First-principles data

| Crystal | Symmetry | System | Functional | Remark | Result |
|---|---|---|---|---|---|
| O-vacancy defect with H and F added, near the a-Al2O3/a-InGaZnO4 heterointerface | - | at a depth of 2.4 Å in amorphous InGaZnO4 from interface 1 | r²SCAN | one site in one model; not checked against measurements | binding energy (positive if bound) relative to a free H atom and a free F atom (charge 0 before and after) 7.80 eV |
| intermediate of the gas-phase ligand exchange Ni(tmeda)Cl2 + AlH(CH3)2 → NiH(tmeda)Cl + Al(CH3)2Cl | - | triplet, with both the old and the new bonds; tmeda: tetramethylethylenediamine | ωB97X-D3(BJ) | - | Al–Cl distance (bond formed in the reaction) 2.22 angstrom; aluminum-chlorine bond order from Mayer analysis for the bond that the reaction forms 0.77 |
| a-SiCN:H with 39 at.% H (modeled as Si36N22C28H54) | - | reaction Si-CH3 + H2 → Si-H + CH4 of one molecule with one Si-CH3 bond, mean of representative bonds, n = 3 | rev-vdW-DF2 on r2SCAN+rVV10 geometries | the same calculation in r2SCAN+rVV10 missed its lab check on reaction energies; the glass is a bond-switching model | final-state energy relative to the free reactant molecule and pristine glass (by-product in the gas phase, negative if exoergic) -0.19 eV |
| NH2/NH3-terminated AlN(0001), with NH2 on 3/4 and NH3 on 1/4 of the topmost Al atoms | - | reaction N-H* + Mo(NMe2)4 → N-Mo(NMe2)3* + HNMe2 (Mo(NMe2)4 = tetrakis(dimethylamido)molybdenum), 1.00 nm² periodic slab model | optB88-vdW//r2SCAN+rVV10 | not checked against measurements; the polar slab has an unscreened field | overall reaction energy, separated reactants to separated products (annealed surface) -0.40 eV |
| amorphous SiO2 with 4.1 OH per nm² | - | reaction O-[C3H9Si]* + MoCl5 → O-MoCl4* + [C3H9Si]Cl at a full inhibitor layer of (dimethylamino)trimethylsilane (bound by SiMe3(NMe2) + H* → SiC3H9* + C2H7N; 2.8 per nm²), less one molecule per cell,, 1.45 nm² cell | optB88-vdW//r2SCAN+rVV10 | not checked against measurements; an unconfirmed saddle; one patch of a glass that a learned potential made; the slab has a lower form | apparent activation energy relative to the separated reactants 0.98 eV; E_TS − E_IS, with the adsorbed state as initial state (IS) 1.84 eV |
| bare W(110) surface | - | reaction Hf(NMe2)4 → C8H23HfN4* + H* (by C-H scission; Hf(NMe2)4 = tetrakis(dimethylamido)hafnium) at a full inhibitor layer of chlorotrimethylsilane (bound by SiMe3Cl → SiC3H9* + Cl*; 2.0 per nm²), supercell area 1.48 nm², p_gas = 10 Pa | transition-state theory on rev-vdW-DF2//r2SCAN+rVV10 | not checked against measurements; a product has no bond to the surface, and might desorb; assumes that the H is carried off; the inhibitors move aside, over an unknown barrier; with estimated vibrations | log10 of the net rate per site in s⁻¹ at 150 °C, ignoring competing reactions -7.1; log10 of the net rate per site in s⁻¹ at 250 °C, ignoring competing reactions -7.0; log10 of the net rate per site in s⁻¹ at 350 °C, ignoring competing reactions -6.9 |
| gas-phase dissociative ionization e⁻ + W(CO)5(NCMe) → W(CO)5⁺ + MeCN + 2 e⁻ | - | NCMe: acetonitrile | r2SCAN-D4//ωB97X-D3(BJ) | not checked against measurements | thermodynamic threshold (T = 0 K) 10.11 eV |
| amorphous In-Zn oxide (In:Zn = 1:2) | - | H atom (neighbours Zn at 1.83 Å (which has 3 O), In at 1.95 Å (4 O), In at 2.16 Å (5 O); nearest O at 2.72 and 2.75 Å) at an O vacancy holding one H (charge +1; as H on metal; the missing O was bonded to 2 In and 2 Zn; nearest metals Zn at 1.9 Å, In at 2.1 Å, In at 2.3 Å, Zn at 2.9 Å and Zn at 3.5 Å) | LAK on r2SCAN geometries | such values missed their lab check, which had only other elements; a learned potential made the glass; the sign means little, as η is near 1 | ²H quadrupolar coupling constant (C_Q) 0.035 MHz; quadrupolar asymmetry parameter η_Q 0.90 |
| gas-phase reaction Al(iPr-amd)Cl2 → Al(CH3)Cl2 + CH3CH(CH3)NC(CH3)NCHCH3 | - | iPr-amd: N,N'-diisopropylacetamidinate | r2SCAN+rVV10//PBE0-D3(BJ) | not checked against measurements | molar reaction enthalpy at 298 K 292.2 kJ mol⁻¹ |
| one Pd adatom on 6% biaxially tensile-strained free-standing monolayer 1H-MoS2 with two S vacancies, one on each face, as near as they can be | - | - | RPBE on r2SCAN+rVV10 geometries | the same calculation in r2SCAN+rVV10 missed its lab check | −ΔE_ads at the most stable site, relative to the free atom 3.45 eV; E_TS (through-sheet penetration, free atom = 0) -2.75 eV; energy relative to an adatom on the pristine sheet at its deepest site -1.58 eV; transition-state energy for passing through the sheet, relative to an adatom on the pristine sheet -0.88 eV |
| F-covered amorphous Al2O3 (7.2 F atoms/nm²) | - | ligand transfer F* + AlCl(CH3)2 → Cl* + AlF(CH3)2, which hands Cl to a top Al atom (originally bonded to 2 O and 2 F), in-plane supercell area: 1.11 nm2 | ωB97M-V//r2SCAN+rVV10 | not checked against measurements; one patch of a glass that a learned potential made; the surface is metastable, as it has a lower form | reactant adsorption energy before reaction (negative means binding) -1.95 eV; reaction energy from the separated reactants to the separated products -0.01 eV; final-state energy before desorption, relative to the separated reactants -1.24 eV; energy change on desorption of the gaseous product 1.23 eV |
| tetragonal Os2Al3 | I4/mmm | atomic site-swapping disorder, long-range order parameter 0.00, where 1 is ordered and 0 random, begun with parallel moments, atoms at rest, averaged over directions, two spin channels in parallel | PBEsol + Kubo-Greenwood | not checked against measurements; spin mixing could raise it; the lattice partly rebuilt itself on relaxing; a cell changed shape, which a film might not allow | ρ_0 280 micro-ohm cm |
| reaction Hf(N(CH3)2)2(NH)* → Hf(HN(CH3)2)(N(CH3)2)N* on Hf/N-terminated HfN(100) | - | - | harmonic transition-state theory on RPBE//rev-vdW-DF2 | the program warned about an electronic state | log10 k_f(200 °C) in s⁻¹ 0.3; log10 k_f(300 °C) in s⁻¹ 2.7; log10 k_f(400 °C) in s⁻¹ 4.3; log10(k_rev/s⁻¹) at 300 °C 8.0 |
| O-terminated TiN(111) with 1 ML O on the sites of the next N layer and H on 1/3 of the O atoms | - | reaction O-H* + Si(nPr)(OMe)3 → O-Si(nPr)(OMe)2* + MeOH (Si(nPr)(OMe)3 = trimethoxy(propyl)silane), 0.93 nm² periodic slab model | r2SCAN+rVV10 | - | H–O separation at the saddle point for the bond that forms 1.41 angstrom; Si–O separation at the saddle point for the bond that forms 2.06 angstrom; d_TS(O–H) of the bond cleaved in the reaction 1.03 angstrom; d_TS(Si–O) of the bond cleaved in the reaction 1.71 angstrom; lower bound on the saddle-point imaginary frequency 83 cm^-1; ZPE correction to the transition-state energy, relative to the separated reactants 0.03 eV |
| a free-standing (011) film of 8 cation layers cut from polar orthorhombic (Pca21) Hf0.5Zr0.5O2 | - | polar axis c, Hf and Zr in alternate planes, with 2 H2O taken up on each face per 37 Å² cell | PBEsol on r2SCAN+rVV10 geometries | the same calculation in r2SCAN+rVV10 missed its lab check; includes the effect of the field from its faces' net charge; it may have no barrier to the lower form; rough, as the bare film leaves this phase; only metastable | reaction energy per H2O taken up by the bare film (negative if exothermic) -1.139 eV |
| H-covered 4H-SiC(0001) | - | reaction CH3(g) + H* → CH4(g) (abstraction by a radical) at a surface Si atom, 0.98 nm² simulation cell | ωB97M-V//r2SCAN+rVV10 | not checked against measurements | reactant adsorption energy (negative if bound) -0.10 eV; reaction energy from separated reactants to separated products -0.70 eV; product-complex energy relative to the separated reactants (products adsorbed, not yet desorbed) -0.80 eV; ΔE_des of the gaseous product 0.10 eV |
| solid Ti(C6H8N)(NMe2)2Cl (C6H8N has SMILES Cc1ccc(C)[n-]1) | - | molecular crystal, space group P21/c, 4 formula units per primitive cell | r2SCAN-D4//rev-vdW-DF2 | the same calculation in rev-vdW-DF2 missed its lab check on differences between like compounds | electronic sublimation energy (no vibrational corrections) 100.7 kJ mol⁻¹; heat of sublimation at 298 K (approximated as static energy − 2RT) 95.8 kJ mol⁻¹; van der Waals (D4) contribution to the static-lattice sublimation energy 57.4 kJ mol⁻¹ |
| gaseous Mo(N2) | - | name: (dinitrogen)molybdenum | ωB97M-V//ωB97X-D3(BJ) | not checked against measurements | AIE 6.28 eV; E(neutral) − E(anion) with both at the neutral equilibrium geometry 0.63 eV; electron affinity (adiabatic) 0.66 eV; VDE of the anion 0.64 eV |
| cyclo[CCCHCHCCHCHCH](ads) → CCHCHCHCCHCHC(ads) on Rh(111) | - | - | RPBE//rev-vdW-DF2 | - | reaction barrier measured from the adsorbed reactant 1.00 eV |
| bare Ru(0001) surface | - | reaction [C4H9S]* + CoCp(CO)2 → [C4H9S]Co(C5H5)(CO)* + CO (CoCp(CO)2 = dicarbonyl(cyclopentadienyl)cobalt) at a full inhibitor layer of butanethiol (bound by BuSH → C4H9S* + ½ H2; 5.7 per nm²), less one molecule per cell,, supercell area 1.57 nm², p_gas = 10 Pa | transition-state theory on optB88-vdW//r2SCAN+rVV10 | not checked against measurements; from a constrained structure, not a true saddle; the top may be a constrained point on the way into the layer; with estimated vibrations | log10(k/s⁻¹) from the adsorbed state at 250 °C -1.5 |
| hydrolysis of the Si–O bond of SiF3-OGe(OH)3 (a cluster model of SiGe oxide) in aqueous solution | - | +3 explicit H2O, pure H2O, associative | ωB97M-V/SMD//B3LYP-D4 | this method missed its lab check | free energy of adduct intermediate IM3 with respect to the isolated reactants at 25 °C 16.3 kJ mol⁻¹; ΔG(TS4) vs. separated reactants (Si–O cleavage, 25 °C) 26.6 kJ mol⁻¹; relative free energy of the product complex (PC) at 25 °C, with the sum of the isolated reactants set to zero 13.9 kJ mol⁻¹ |
| gas-phase reaction BiH2(OEt) → BiH + EtOH | - | - | PBE0-D3(BJ) | not checked against measurements; the products need a change of spin | Δ‡H at 298 K (one step) 142.7 kJ mol⁻¹; ΔS^‡ for one step at 298 K, 1 bar 2 J/(mol K) |
| isolated slab with 8 metal-atom layers built from bulk ferroelectric Pca21 HfO2 in the (010) orientation | - | clean slab with relaxed in-plane lattice vectors, areas from the initial (as-cut) cell, polar axis along [001] | HSE06 on r2SCAN+rVV10 geometries | not checked against measurements; the k-mesh can miss a band edge | ionization energy averaged over both surfaces 8.19 eV; EA (average of both surfaces) 2.82 eV; theoretical E_g (counting any surface states) 5.38 eV |
| tetragonal Al3Hf | I4/mmm | O_Al, Al 2b site, D0_22 structure | LAK + defect scattering theory | not checked against measurements | average residual resistivity per at.% over crystal directions, dilute limit 45.8 μΩ cm per at.% |